Ruddlesden-Popper Sr4Ti3O10 with 2 Al for Ti and 1 O vacancy in 2 formula units, lowest arrangement found, stress-free, space group Amm2, the ideal Ruddlesden-Popper cell's axes a ≤ b by LDA (remark: not checked against measurements; its symmetry isn't settled) → lattice constant a 3.802 Å, lattice parameter b 3.802 Å, length of lattice vector c 27.756 Å, V per formula unit 200.61 Å^3, average cation–anion–cation bond angle between linked octahedra 172.3 degrees
periodic stack of TiO2 and GeO2 (110) layers sharing one rutile lattice, 1 and 3 cation planes in turn, stress-free, space group Pmm2, the ideal rutile cell's axes a ≤ b by PBEsol (remark: not checked against measurements) → lattice constant a 4.479 Å, lattice parameter b 4.479 Å, length of lattice vector c 2.892 Å, V per formula unit 29.01 Å^3